BaSbAsO6 [P312]; hybrid DFT (HSE06); calculated minimum direct energy gap 5.205 eV
TiSnS4 [P2_1/c]; HISS (remark: doubtful); calculated minimum direct energy gap 1.073 eV
RbSnCl2I [P-1]; DFT-LDA; calculated minimum direct energy gap 1.984 eV
Sr2AuBi, slab model of the (110) surface, around 8 angstroms thick, outermost bismuth swapped out for antimony; hybrid DFT (HSE06); calculated minimum direct energy gap 0.443 eV
RbKBrI [P4/mmm], (110) surface, 3.5 Å film; DFT (r2SCAN); calculated minimum direct energy gap 4.764 eV
SrCaMgAsSb [Cmc2_1], (110) face, 8.7 Å thick; HISS; calculated minimum direct energy gap 1.391 eV
MgPbF6 [R-3], (11-20) surface, 13.3 Å film; HSE12; calculated minimum direct energy gap 5.268 eV
BeZn2STe2 [P6_3mc], (10-10) face, 10.4 Å thick; DFT (PBEsol); calculated minimum direct energy gap 1.347 eV